DFT (r2SCAN) gives Sr5Nb4O15(0001) in P-3c1 a VBM depth below vacuum of 5.53 eV.

DFT (r2SCAN) predicts that orthorhombic samarium aluminate(121) (remark: 4f levels left out) has a VBM depth below vacuum of 6.68 eV.

DFT (r2SCAN) gives Ni2Te3O8(110) in C2/c a VBM depth below vacuum of 5.80 eV.

r2SCAN+rVV10 predicts that chalcopyrite cadmium germanium phosphide(110) in I-42d has a VBM depth below vacuum of 5.61 eV.

DFT (r2SCAN) predicts that lutetium pyrogermanate(110) in C2/m has a VBM depth below vacuum of 7.10 eV.

r2SCAN+U+rVV10 predicts that monoclinic zinc tungstate(010) has a VBM depth below vacuum of 7.43 eV.

DFT (r2SCAN) predicts that zinc-blende beryllium oxide(110) has a VBM depth below vacuum of 7.55 eV.

r2SCAN+rVV10 predicts that TiSe5(010) in Cmcm has a VBM depth below vacuum of 4.90 eV.

DFT (r2SCAN) gives praseodymium stannate pyrochlore(110) (remark: 4f levels left out) a VBM depth below vacuum of 4.81 eV.

r2SCAN+rVV10 predicts that the (0001) surface of LiTi2Cl6 in P-31m has a VBM depth below vacuum of 5.21 eV.

DFT (r2SCAN) predicts that KCu2AsS3(010) in P-1 has a VBM depth below vacuum of 4.98 eV.

DFT (r2SCAN) predicts that CsSbS2(100) in P21/c has a VBM depth below vacuum of 4.87 eV.

r2SCAN+rVV10 gives the (11-20) surface of Zn5SeS4 in R3m a VBM depth below vacuum of 6.17 eV.

DFT (r2SCAN) gives the (10-1) surface of LaAl3O6 in C2/c a VBM depth below vacuum of 6.86 eV.

DFT (r2SCAN) predicts that YInS3(100) in Pnma has a VBM depth below vacuum of 6.34 eV.

r2SCAN+rVV10 predicts that Cs4MgF6(11-20) in R-3c has a VBM depth below vacuum of 5.76 eV.